DFT results

At the LAK level, a (11-20)-oriented film of RbSrCO3F (about 8 Å thick, with Se for the outermost O) shows a computed band gap of 3.0 eV.

At the DFT (r2SCAN) level, a substitutional vanadium impurity at the Ta site in TiTaAl6 in Cmmm (1 in 4) shows a substitution energy of 0.2 eV.

At the HSEsol level, SnSiC2 in R3m shows a computed band gap of 1.7 eV.

At the DFT (PBEsol) level, an InAlN2(010) slab in Pna21 (10.0 Å film) shows an ionization potential of 5.6 eV.